1. NiPdSi in P-62m, No. 189: HSEsol density of states within about 0.4 eV of the Fermi energy 0.179 states/eV per atom
2. TaSn4Se10 in P-3m1, Cl substituting for Se (site 2 of 5), 1 in 30: r2SCAN+D3(BJ) density of states within about 0.4 eV of the Fermi energy 0.267 states/eV per atom